DFT results

At the r2SCAN+rVV10//rev-vdW-DF2 level, the dissociation step *MoO2(C2H4)Br → *MoO2Br + *C2H4 on the (110) facet of Mo (remark: the same calculation in rev-vdW-DF2 missed its lab check) shows an activation barrier relative to the adsorbed reactant of 0.56 eV.
According to B3LYP-D4/C-PCM, the second intermediate in the aqueous cleavage of the B-N bond of B(OH)2-NHBH2 (a cluster model of boron nitride) by HF with H3O⁺ (3 further explicit waters, etchant at 1 mol/L, its parts already together, associative path; at this point: adduct) has a r(B–N_leaving) of 1.500 Å, a new B–F bond length of 1.414 Å and a ∠(new ligand–central atom–leaving group) of 113 °.
At the PBEsol level, monoclinic (P21/c) Hf0.5Zr0.5O2 with Sc on 12.5% of the cation sites and compensating vacancies on 3.12% of the O sites (stress-free, one quasi-random Hf14Zr14Sc4O62 cell) shows a tr(ε^S)/3 (static, relative) of 18.8, a smallest principal static relative permittivity, strain-clamped of 16.1, an intermediate principal low-frequency dielectric constant at constant strain, ionic plus electronic of 19.6 and a maximum principal value of the clamped static dielectric tensor (constant strain) of 20.6.
According to r2SCAN+rVV10, single Sb atom on freestanding 1T-PtSe2 monolayer with one Se vacancy in the top Se layer (at the transition state for passing through) has a total magnetization of 1 Bohr magnetons.
At the r2SCAN level, an O atom (bonded to 3 In and 1 Zn; 2.89 Å from the defect) at interstitial H (charge +1; as a hydroxyl; nearest metals Zn at 2.5 Å, Zn at 2.7 Å, Ga at 2.8 Å, In at 2.8 Å and In at 2.9 Å) in non-crystalline In–Ga–Zn oxide with [In]:[Ga]:[Zn] = 2:2:1 (remark: not checked against measurements; a learned potential made the glass; without the cell's charged background, about 0.2 eV higher per unit of positive charge; with the core hole its sign may differ) shows an initial-state O 1s core-level shift (CLS) from the mean O binding energy in the defect-free film of 0.40 eV and an initial-state oxygen 1s core-electron binding energy minus that of the same atom without the defect of 0.07 eV.
According to PBE0-D3(BJ)//ωB97X-D3(BJ), the gas-phase dissociation Mg(vinyl)2 → Mg(vinyl) + C2H3 (remark: not checked against measurements) has a bond cleavage energy at 0 K of 2.88 eV.
According to r2SCAN+rVV10, the reaction Si-OH + H2O → Si-OH + H2O of one molecule with one Si-OH bond in amorphous SiO2 with one OH group to six Si (modelled as Si36O75H6) (at one 1.6 Å bond picked as typical, with the attacked Si bonded to 4 O, and the leaving O to 1 H and 1 Si at an angle of 126° to the bond) (remark: not checked against measurements; the glass is a bond-switching model; other bonds change too) has an E(pre-reaction complex) − E(empty glass) − E(free molecule) of -0.04 eV.
At the optB88-vdW//rev-vdW-DF2 level, the reaction Zn(C2H5)(hfac)* → Zn(hfac)* + C2H5* on Cu(111) (hfac: hexafluoroacetylacetonate) (remark: the same calculation in rev-vdW-DF2 missed its lab check) shows an activation barrier relative to the adsorbed reactant of 0.31 eV and a saddle-point energy with respect to the gaseous reactant of -1.07 eV.
At the r2SCAN+rVV10 level, an O atom (bonded to C, and to 2 Al of the surface) of intact adsorbed HCHO on bare NiAl(110) (coverage 1.08 per nm²) shows an oxygen–carbon bond length of 1.46 Å, a length of the O-Al bond to the substrate of 1.91 Å and a height relative to the topmost heavy atom of the surface before adsorption of 1.3 Å.
At the r2SCAN level, layered hexagonal phase of ZnO with a beryllium cation fraction of 8.33%, constrained to stay flat (stress-free, one quasi-random Zn44Be4O48 cell) (remark: not checked against measurements) shows an a-axis lattice constant of 3.342 Å and a lattice parameter c of 4.556 Å.
According to r2SCAN, cubic strontium disilicide (r2SCAN structure) (remark: its Fermi surface is small, so slight doping could change this greatly; it has a gap, or nearly one, in some functional, so may be no metal) has an average carrier speed at the Fermi level of 2.74 ×10⁵ m/s.
At the scalar-relativistic CCSD(T) level, the Ar + Pd system (two neutral atoms in free space) (lowest electronic state found, classical scattering by the repulsive part of the potential, by centre-of-mass energy) (remark: not checked against measurements) shows a diffusion cross section at 100 eV of 3.88 Å², a diffusion cross section at 300 eV of 2.40 Å², a diffusion cross section at 1000 eV of 1.31 Å² and a diffusion cross section at 3000 eV of 0.639 Å².
According to PBEsol ΔSCF on r2SCAN+rVV10 geometries, a surface Hf atom (bonded to 6 O; 2.1 Å below the surface's top heavy atom) of bare amorphous HfO2 (remark: its lab check passed, but had no case like this; one small patch, and a learned potential made the glass; less sure for a transition metal in a compound) has a Hf 4f7/2 CLS relative to the substrate component of 0.35 eV.
At the r2SCAN with HSE06 band edges level, a Pb dopant on an Y site (PbY) in cubic yttrium(III) oxide (Ia-3) (on the 8a site with 6 O neighbours at a mean 2.28 Å) (remark: this method missed its lab check on levels) shows a no-phonon line energy for electron trapping by the defect in charge state +1 of 2.91 eV, a lattice reorganization energy λ (e⁻ capture, initial q = +1) of 1.26 eV, an average phonon energy for electron capture in charge state +1 of 60 meV, a lower-bound estimate of the Huang–Rhys parameter S for electron trapping in charge state +1 of 21.0, a classical barrier height Eb for radiationless electron capture at defect charge +1 of 0.54 eV and an emission linewidth at 300 K for electron capture by the +1 charge state of 0.71 eV.
At the HSE06 on r2SCAN+rVV10 geometries level, a free-standing fluorite-type CeO2 (Fm-3m) nanosheet with (100) faces and 6 cation layers (with 3 H2O taken up on each face per 29 Å² cell) (remark: not checked against measurements; some molecules are loosely bound and turn easily; sensitive to the arrangement of H; the k-mesh can miss a band edge) shows a depth of the valence band maximum below the higher of the two surface vacuum levels of 7.79 eV, an ionization energy of the surface with the lower vacuum level of 7.50 eV, an electron affinity (E_vac − EC), higher-E_vac face of 4.23 eV, an electron affinity χ at the face with the lower vacuum level of 3.95 eV and a calculated bandgap (counting any surface states) of 3.5 eV.
According to r2SCAN, cleavage on the (0001) plane of zirconium boride (P6/mmm) (AlB2-type structure, cut between atomic planes 1.78 Å apart, with Zr outermost on one side and B on the other) (remark: r2SCAN probably overstates the clean faces' magnetism) has a decohesion energy without relaxation at a separation of 0.15 Å beyond the equilibrium interplanar spacing of 0.183 J/m², a decohesion energy without relaxation at a separation of 0.3 Å beyond the equilibrium interplanar spacing of 0.639 J/m², a decohesion energy without relaxation at a separation of 0.45 Å beyond the equilibrium interplanar spacing of 1.240 J/m², a decohesion energy without relaxation at a separation of 0.6 Å beyond the equilibrium interplanar spacing of 1.936 J/m², a decohesion energy without relaxation at a separation of 0.69 Å beyond the equilibrium interplanar spacing of 2.369 J/m² and a decohesion energy without relaxation at a separation of 0.8 Å beyond the equilibrium interplanar spacing of 2.897 J/m².